At the r2SCAN level, orthorhombic ZrScSe₂ (#44) shows a shear elastic modulus of 68.1 GPa, an E-modulus of 168 GPa, a ν of 0.23, a volumetric mass density of 6.00 g/cm3, a B of 104 GPa and an A^U of 0.15.
According to r2SCAN+rVV10, orthorhombic Y(HSeO₃)(SeO₃)·2H₂O (#19) has a shear elastic modulus of 19.9 GPa, an E-modulus of 51.1 GPa, a ν of 0.28, a volumetric mass density of 3.52 g/cm3, a B of 37.1 GPa and an A^U of 1.1.